According to PBEsol, a freestanding sheet of Zn₆P₃I₂Cl (remark: doubtful: the cell and its end members may not have kept one structure) has a mixing enthalpy ΔH_mix with respect to Zn₂PI and Zn₂PCl in the same 2D structure of -8.632 meV per atom.